Calculated properties

DFT (r2SCAN) predicts that a neutral Ba vacancy in Ba2ZrTiO6 (Fm-3m) (40-atom cell) (remark: doubtful: the moment doesn't fit the electron count, so bands are partly filled on this k-mesh) has a total spin magnetic moment of the cell of 0.669 μ_B and a maximum local spin moment of 0.035 μ_B.